Computed values

At the TM level, Hf2CuB2 [Cmmm] (remark: doubtful: it includes the strain energy of another functional's geometry) shows an enthalpy of formation of -0.70 eV/atom.
According to DFT-HSE06, AgCuZnAl intermetallic [F-43m] has an elastic constant C$_{44}$ of 75.80 GPa and a polycrystalline Poisson's ratio ν (Hill average) of 0.353.
According to DFT-r2SCAN, Ba$_2$SrSiCl$_2$ [Immm] has an atomic volume of 34.6 A^3/atom.
At the DFT-PBEsol level, Pb$_4$CGe$_3$ [Amm2] (remark: doubtful) shows an average DOS within approximately ±0.2 eV of the Fermi level of 0.351 states/eV per atom.